Cl on O's site in amorphous In-Ga-Zn oxide (In:Ga:Zn = 1:3:2), mean over sites | DD-PBE0 (remark: a learned potential made the glass; not checked against measurements) | Fermi level, counted upwards from the conduction band minimum, at which the ion takes two electrons and parts into a neutral O vacancy and a distant ion (charge +1) -0.44 eV
chlorine incorporated in place of oxygen in a low-density amorphous InGaZnO4 network (mass density 5.24 g/cm³), at an O site with original bond lengths of 1.81 and 1.86 Å (Ga–O) and 2.00 Å (Zn–O) | hybrid DFT (HSE06) (remark: a learned potential made the glass; not checked against measurements; one site in one model; a lower form exists) | Fermi level, counted upwards from the conduction band minimum, at which the ion takes two electrons and parts into a neutral O vacancy and a distant ion (charge +1) 0.42 eV